Simulation summary

HfN$_{3}$Zr$_{2}$ (space group Immm), (001) face, 9.6 Å thin film / PBEsol / work function 2.80 eV
Ge$_{2}$N$_{4}$Si (space group Cc), neutral Ge vacancy defect (site 1 of 2), 28 atoms per supercell, pure elements as reference / LDA (remark: doubtful: it includes the strain energy of another functional's geometry) / formation energy 9.06 eV
AlGaNP (space group P3m1) / PET-OMat-S (machine-learned potential) / elastic constant C44 51.13 GPa / Poisson's ratio (Hill average) 0.269 / Vickers hardness (empirical estimate) 9.100 GPa / longitudinal speed of sound in a polycrystal 7.074 km/s / transverse speed of sound in a polycrystal 3.977 km/s / elastic Debye temperature 529.1 K
CdPbTe$_{2}$ (space group R$\bar{3}$m), (11$\bar{2}$0) face, 6.6 Å thin film / PBE / ionization potential 4.49 eV
GeSc$_{2}$Se$_{2}$Te$_{2}$ (space group Imm2) / MACE-MPA-0 (machine-learned potential) / formation energy -0.99 eV per atom
CNH6F (space group R3m), sheet, 1 layer / PBE+D3(BJ) / computed band gap 4.90 eV
AlCaSi, film with its surfaces parallel to the (11$\bar{2}$0) planes, approximately 10 Å thick, indexed in the ordered unit cell, with Sr on the outermost Ca sites / PBEsol / work function 3.73 eV
HfS$_{4}$Ti (space group P2/m), 2D slab, 1 layer thick / r2SCAN+D3(BJ) / mean distance to the nearest neighbour 2.456 Å / height between the outermost atoms 2.874 Å / lattice constant a 3.527 Å / lattice constant b 6.101 Å
scandium trichloride (ScCl$_{3}$) (space group R$\bar{3}$), Se atom occupying a Cl lattice site, +1.5% biaxial strain in the (0001) plane, 1/24 doping / PBE+D3(BJ) / net spin moment of the cell 1 μB / largest spin moment on one atom 0.542 μB
Cu$_{3}$Ni$_{2}$ (space group C2/m) / PBEsol / density of states within about 0.2 eV of the Fermi level 0.800 states/eV per atom
anatase-type ZrO2 (space group I41/amd), (001) surface, 13.3 Å film / HSE06@PBE / computed band gap 5.10 eV [lab value: bulk ZrO2 (phase not stated): band gap 5.8 eV]
Ba$_{2}$SeTe (space group P4/mmm) / HSE06 / computed band gap 2.44 eV